We ran GGA-PBEsol on the band of the symmetric Si-H stretch of SiH3 bonded to Si (one mode per cell) at the reacting site before the step Si2H5* → SiH* + SiH4(g) (at two bonded surface atoms (Si-Si2H5 and Si-H)) on (110)-oriented silicon with hydrogen surface termination outside the reaction site (supercell cross-section 1.3 nm²) and found that its harmonic wavenumber is 2134 cm-1. When the reaction Zr(OCH3)* + F* + Si(CH3)3(OCH3)(g) → Zr(OCH3)2* + SiF(CH3)3(g) at a top Zr atom (originally bonded to already come out onto the surface, 6.4 Å from its site, and has 6 F) on fluorinated m-ZrO₂(1̄11), F areal density 18.0 × 10¹⁴ cm⁻² (reconstructed surface, 1.33 nm² cell) is calculated with ωB97M-V//r2SCAN+rVV10 (remark: not checked against measurements; includes a rearrangement of the surface; the surface has many rebuilt forms, and lower ones may exist; the surface is metastable, as it has a lower form), the reaction energy of the ligand's uptake is -0.61 eV. We ran r²SCAN on Cu substituting for Ni at the Σ7 (321)[-111] symmetric tilt grain boundary in CsCl-type NiAl (one solute atom per 0.92 nm²) (remark: not checked against measurements) and found that its Rice-Wang change in the work of separation per solute atom (negative if embrittling) (solute at its most stable site on either fracture surface) is -0.21 eV, its change in the work of separation per area (solute at its most stable site on either fracture surface) is -0.04 J/m² and its free-surface segregation energy from a substitutional site in bulk NiAl (negative if bound) (solute at its most stable site on either fracture surface) is -0.49 eV. We ran HSE06-D3(BJ)//r2SCAN+rVV10 on the etch step (*O)SiF3 + HCOOH(g) → *OH + SiF3(OCHO)(g) (HCOOH breaking the last Si-O back bond; once the site has reacted with 2 HF) on amorphous SiO2 with 4.1 OH per nm² (at the Si that starts bonded to F at 1.56, F at 1.57, F at 1.57 and O at 1.60 Å, whose 1.60 Å bond breaks, 1.45 nm² cell) (remark: not checked against measurements; a better way to the gas may need less; one patch of a glass that a learned potential made; one site of one small amorphous model; the surface is metastable, as it has a lower form) and found that its desorption energy of the gaseous product is 0.38 eV. When CH3CH2CH3 adsorbed on Co(0001) is calculated with rev-vdW-DF2, the C-C bond length within the adsorbate is 1.52 Å. When an In atom (bonded to 6 O at 2.14 to 2.41 Å) in amorphous In-Ga-Zn-O (In:Ga:Zn = 1:2:1) (quenched structure 2, no defects) is calculated with HSE06 on r2SCAN geometries (remark: such values missed their lab check, which had only other elements; a learned potential made the glass), the quadrupole coupling C_Q of ¹¹⁵In is 222 MHz. We ran HSE06 on r2SCAN geometries on a Ga atom (bonded to 4 O; 3.86 Å from the defect) at interstitial H (charge +1; as a hydroxyl; nearest metals Ga at 2.4 Å, In at 2.5 Å, Ga at 2.7 Å, Ga at 2.8 Å and In at 3.2 Å) in amorphous In-Ga-Zn oxide (In:Ga:Zn = 2:2:1) (remark: such values missed their lab check; a learned potential made the glass) and found that its quadrupole coupling C_Q of ⁷¹Ga is 18.8 MHz. When an O atom (neighbours Ga at 1.84 Å (which has 4 O), Ga at 1.85 Å (4 O), Zn at 2.06 Å (5 O); H at 2.27 Å; 2.27 Å from the defect) at an O vacancy holding one H (charge -1; as H on metal; the missing O was bonded to 3 In; nearest metals In at 1.9 Å, In at 1.9 Å, In at 2.0 Å, Zn at 2.9 Å and Ga at 3.5 Å) in amorphous InGaZnO₄ generated with a cooling rate of 3 K/ps is calculated with r²SCAN (remark: not checked against measurements; a learned potential made the glass; metals trap two of the electrons, and in HSE06 such forms are almost never as stable as charge +1; includes a lasting rearrangement of the glass; without the cell's charged background, about 0.2 eV higher per unit of positive charge; with the core hole its sign may differ), the initial-state O 1s binding-energy shift (relative to its element's mean in the defect-free film) is -0.08 eV and the initial-state O 1s binding-energy shift (relative to the same atom without the defect) is -0.70 eV.